First-principles data

Compound  Symmetry  Case  Functional  Result
rhombohedral ordered InTe0.5Se0.5  R3m  -  r2SCAN  computed band gap 0.00 eV
MgNbFe2  Fm-3m  -  MACE-MPA-0 (machine-learned potential)  formation energy 0.07 eV per atom
trigonal AlNaTe2  P-3m1  -  r2SCAN  computed band gap 1.03 eV
tetragonal Ni2Co2ZrMg  P-4m2  2 + 2 superlattice  PBEsol  density 7.559 g/cm³; mean distance to the nearest neighbour 2.507 Å; lattice constant a 4.771 Å; lattice constant c 6.770 Å; mean distance from Co to its 6 nearest neighbours 2.379 Å; mean distance from Ni to its 6 nearest neighbours 2.398 Å